According to transition-state theory on r²SCAN+rVV10, the reaction Al-O + H2 → Al-H + H-O of one molecule with one Al-O bond in LaAlO3 glass (for cleavage of one typical Al–O bond of length 1.76 Å, Al center bound to 4 O, departing O bound to 2 Al and 1 La, angles at O of 113° and 125° to the bond) (remark: not checked against measurements; a learned potential made the glass; other bonds change too; the search is unsure in glasses with a metal; includes the molecule's move from another atom, where it may react more easily; the attacked bond doesn't fully break; no tunnelling or back reaction) has a log10 of the rate constant in s⁻¹ (once the molecule is beside the bond, 400 °C) of 4.1 and a log10 of the rate constant in s⁻¹ (once the molecule is beside the bond, 900 °C) of 7.9.